First-principles data

With LDA, we obtain for Y substituting for Ca in CsCaH3 (R-3m) (under -1% of biaxial strain in the (111) plane (on the ordered crystal's own axes), 1 in 7) a substitution energy E_sub of 0.83 eV.

With optB88-vdW, we obtain for a Sb-for-Ge substitution (next to 4 Ge) in trigonal SnGe (P3m1) (substituted fraction x = 1/12) a substitution energy E_sub of 0.08 eV.

With WC, we obtain for a Cd-for-In substitution in rhombohedral PdIn (R-3m) (substituted fraction x = 1/16) (remark: doubtful: it includes the strain energy of another functional's geometry) a substitution energy E_sub of -0.10 eV.

Calculations on Lu substituting for Th in ThPt2 (Fd-3m) (1 in 8) with AM05 (remark: doubtful: it includes the strain energy of another functional's geometry) yield a substitution energy E_sub of -0.44 eV.

Calculations on Au substituting for Zn (next to 1 S and 3 Te) in Mg2Zn4S3Te3 (Cm) (1 in 12) with r2SCAN yield a substitution energy E_sub of 1.89 eV.

With LDA, we obtain for N substituting for C in C (Fd-3m) (1 in 54) (remark: doubtful: it includes the strain energy of another functional's geometry) a substitution energy E_sub of 3.49 eV.

Calculations on Zn substituting for Al (site 1 of 2) in InGaAlP3 (P3m1) (1 in 6) with PBE (remark: doubtful: it includes the strain energy of another functional's geometry) yield a substitution energy E_sub of 1.30 eV.

With PBEsol, we obtain for Ni substituting for Co (next to 2 Co, 2 Pt and 6 Si) in Co2PtPdSi4 (Pm) (1 in 8) a substitution energy E_sub of 0.18 eV.